Computed values

methyl-terminated OSG (SiCOH) with Me/Si ≈ 0.33 (Si30C10O55H30 cell), reaction Si-CH3 + NH3 → Si-NH2 + CH4 of one molecule with one Si-CH3 bond, in the product state for a single 1.84 Å bond selected for its low transition-state energy, attacked Si coordinated by 3 O and 1 C, leaving C by 3 H and 1 Si at 107°, 113° and 114° to that bond by r²SCAN+rVV10 (remark: the glass is a bond-switching model) => distance between the attacked Si and the N of the molecule 1.68 Å
hydrogenated amorphous silicon carbonitride (SiCN:H) with 21% H (modelled as Si46N32C26H28), reaction Si-H + NH3 → Si-NH2 + H2 of one molecule with one Si-H bond, at one 1.48 Å bond picked as typical, with the attacked Si bonded to 1 H, 1 N and 2 C, and the leaving H to 1 Si, in the product by r²SCAN+rVV10 (remark: the glass is a bond-switching model) => distance between the attacked Si and the N of the molecule 1.69 Å
hydrogenated amorphous silicon nitride (SiN:H) with 20% H (modelled as Si44N62H26), reaction Si-H + NH3 → Si-NH2 + H2 of one molecule with one Si-H bond, at one 1.46 Å bond picked as typical, with the attacked Si bonded to 1 H and 3 N, and the leaving H to 1 Si, in the product by r²SCAN+rVV10 (remark: the glass is a bond-switching model) => distance between the attacked Si and the N of the molecule 1.67 Å